wurtzite GaN in P6<sub>3</sub>mc, #186, Li<sub>Ga</sub>-S<sub>N</sub> pair, charge 0, spin 1/2, about Cs symmetry, nucleus: Ga with 4 N at 1.94 to 1.95 Å, 3.52 Å from the atom with the most spin | DD-PBE0 on HSE06 geometries | ⁶⁹Ga nuclear quadrupole coupling eQV_zz/h 1.91 MHz | spin-up minus spin-down electron count in the atom's Voronoi cell -0.002 electrons
β-Ga<sub>2</sub>O<sub>3</sub>, Li<sub>Ga</sub>, charge +1, spin 3/2, on the Ga site with 4 O at a mean 1.84 Å, about Cs symmetry, nucleus: Ga with 6 O at 1.93 to 2.06 Å, 2.03 Å from the atom with the most spin, mean of 2 alike | HSE06 (remark: the ground state is unsure) | ⁶⁹Ga nuclear quadrupole coupling eQV_zz/h 13.5 MHz | electric field gradient asymmetry parameter 0.66 | spin-up minus spin-down electron count in the atom's Voronoi cell -0.007 electrons | s-orbital spin population in the atom's PAW sphere -0.004 electrons | N<sub>p</sub>↑ − N<sub>p</sub>↓ in the atom's PAW sphere -0.007 electrons